formula, symmetry, theory, result
Y2(CN2)3, R-3c, r2SCAN meta-GGA, mass density 2.77 g/cm^3; ΔE vs. competing phases 6 meV/atom; cohesive energy of the solid 6.36 eV/atom
NaCr3O8, C2/m, r2SCAN+U, mass density 3.24 g/cm^3; ΔE vs. competing phases -22 meV/atom
Ba3Ga3Si, Imm2, r2SCAN meta-GGA, mass density 4.85 g/cm^3; ΔE vs. competing phases 20 meV/atom; cohesive energy of the solid 3.28 eV/atom; density of states at the Fermi level 0.43 per eV per atom
Mg3FeAl9Si5, P-62m, r2SCAN meta-GGA, mass density 2.89 g/cm^3; ΔE vs. competing phases 32 meV/atom; cohesive energy of the solid 3.71 eV/atom; density of states at the Fermi level 0.21 per eV per atom
Tb2SeS2, Immm, r2SCAN meta-GGA, mass density 5.47 g/cm^3; ΔE vs. competing phases -1 meV/atom
Sr3Mg2O5, Immm, r2SCAN meta-GGA, mass density 4.45 g/cm^3; ΔE vs. competing phases 245 meV/atom; cohesive energy of the solid 5.03 eV/atom
Y3GaTe2, Immm, HSE06 hybrid DFT, mass density 5.81 g/cm^3; ΔE vs. competing phases 20 meV/atom
Ti3Sn7O20, Cmmm, r2SCAN meta-GGA, mass density 6.18 g/cm^3; ΔE vs. competing phases 30 meV/atom; cohesive energy of the solid 5.37 eV/atom